DFT results

* VTi2Hf2N5 (space group #107), carbon at the nitrogen position (next to 4 Hf and 2 Ti), 20% C-doped: LAK (remark: doubtful) net spin magnetic moment per cell 0.000 Bohr magnetons, max. atomic spin moment ms 0.000 Bohr magnetons
* MgCo2S4 (space group Fd-3m), neutral Co interstitial, 28-atom cell: DFT-PBEsol (remark: doubtful: the moment doesn't fit the electron count, so bands are partly filled on this k-mesh) net spin magnetic moment per cell 0.877 Bohr magnetons, max. atomic spin moment ms 0.454 Bohr magnetons
* Pb2F2ClBr (space group #99), sulfur at the chlorine position, 1 of 4 replaced: DFT-r2SCAN net spin magnetic moment per cell 1 Bohr magnetons, max. atomic spin moment ms 0.732 Bohr magnetons
* ordered In0.5Al0.5N (space group #122), neutral nitrogen vacancy, calculated in a cell of 32 atoms: DFT (LDA) (remark: doubtful) net spin magnetic moment per cell 0.000 Bohr magnetons, max. atomic spin moment ms 0.000 Bohr magnetons
* wurtzite GaN (space group P63mc), neutral Ga vacancy, 36-atom cell: DFT-PBE net spin magnetic moment per cell 2.956 Bohr magnetons, max. atomic spin moment ms 0.244 Bohr magnetons
* AlCo4CuSe8 (space group #216), arsenic at the selenium position (next to 3 Co and 1 Cu), 6.25% As-doped: DFT-PBE (remark: doubtful: the moment doesn't fit the electron count, so bands are partly filled on this k-mesh) net spin magnetic moment per cell 0.758 Bohr magnetons, max. atomic spin moment ms 0.113 Bohr magnetons
* montroydite (mercury(II) oxide), nitrogen at the oxygen position, 1 of 16 replaced: rVV10 net spin magnetic moment per cell 1 Bohr magnetons, max. atomic spin moment ms 0.586 Bohr magnetons
* strontium gallium tantalate (space group #87), nitrogen at the oxygen position (6-fold site), 1 of 24 replaced: DFT-PBE (remark: doubtful) net spin magnetic moment per cell 1.001 Bohr magnetons
* 1T-MnLi2O2, nitrogen at the oxygen position, 25% N-doped: DFT-PBEsol net spin magnetic moment per cell 9 Bohr magnetons
* ordered NaMgSb0.75P0.25 (space group #8), neutral sodium vacancy (site 4 of 4), calculated in a cell of 48 atoms: r2SCAN+D4 (remark: doubtful) net spin magnetic moment per cell 0.500 Bohr magnetons, max. atomic spin moment ms 0.024 Bohr magnetons
* orthorhombic perovskite lanthanum scandate, neutral scandium vacancy, calculated in a cell of 40 atoms: DFT-PBEsol net spin magnetic moment per cell 3 Bohr magnetons, max. atomic spin moment ms 0.266 Bohr magnetons
* InLiRbCsCl6 (space group #216), titanium at the indium position, 1 of 4 replaced: DFT-PBEsol (remark: doubtful) net spin magnetic moment per cell 0.998 Bohr magnetons